amorphous SiO₂ with 4.1 OH per 100 Å² of surface, reaction O-H* + RuCpEt(CO)2 → O-RuEt(CO)2* + CpH (RuCpEt(CO)2 = dicarbonyl(cyclopentadienyl)(ethyl)ruthenium), at a gas pressure of 10 Pa, in a 1.45 nm² simulation cell
functional: transition-state theory on rev-vdW-DF2//r²SCAN+rVV10
remark: this method missed its lab check on sticking probabilities; one patch of a glass that a learned potential made; the adsorbed and transition states count from slightly different forms of the surface; the reference surface relaxed to a lower form; the slab has a lower form; with estimated vibrations
log10(k/s⁻¹) from the adsorbed state at 250 °C: 1.4